Computed values

Compound; System; Functional; Remark; E_surf (mean of both faces, relative to the crystal and free H2O at 0 K) [J/m²]; Reaction energy per H₂O taken up by the bare film (negative if exothermic) [eV]
freestanding ZrO₂ membrane with (-111) faces and 6 cation layers, derived from the monoclinic P21/c polymorph; H₂O coverage of 2 per 44 Å² on each side; r2SCAN on r2SCAN+rVV10 geometries; the same calculation in r2SCAN+rVV10 missed its lab check; 0.20; -1.296